Calculations on RbGaPo2 in I4/mcm, #140 with r2SCAN+rVV10 yield an electron mass (in the ab plane) of 0.27 m_e and an electron mass (along c) of 0.26 m_e.
With r²SCAN, we obtain for Sc2RuZn in P4/mmm, #123 an absorption of a small sphere in water (400 to 700 nm) of 16 μm²/μm³ and an absorption of a small sphere in water (700 to 1350 nm) of 7.7 μm²/μm³.
Calculations on Sc4PtCu2Ga in R-3m with r²SCAN yield a nearest neighbours (Sc–Pt) of 2.78 Å, a nearest neighbours (Sc–Cu) of 2.79 Å and a nearest neighbours (Sc–Ga) of 2.86 Å.
Calculations on SrCu3Si2 in C2/m with r²SCAN yield an interband ε2 (3 eV) of 9.6 and an interband ε2 (5 eV) of 7.2.
Calculations on ordered K0.5Na0.5CaCl3 in R3, #146 with r2SCAN+rVV10 yield a nearest neighbours (Ca–Cl) of 2.69 Å, a nearest neighbours (Na–Cl) of 2.82 Å and a nearest neighbours (K–Cl) of 3.00 Å.
With r2SCAN+rVV10, we obtain for Ga2SnBi2 in I4/mmm a states at Fermi level with spin-orbit coupling of 0.45 per eV per atom.
With r²SCAN, we obtain for Sr2RhZn3 in Pmm2, #25 a reflectance (450 nm) of 58 %, a reflectance (550 nm) of 61 %, a reflectance (633 nm) of 60 % and a reflectance (650 nm) of 60 %.
Calculations on Ca3NiCu in P21/m with r²SCAN yield a states at the Fermi level of 0.59 per eV per atom.